* HfSnSe4 in P4/mmm: PBE density 6.734 g/cm³, mean distance to the nearest neighbour 2.846 Å, lattice constant a 4.640 Å, lattice constant c 7.020 Å, mean distance from the Sn site to its 8 nearest neighbours 3.012 Å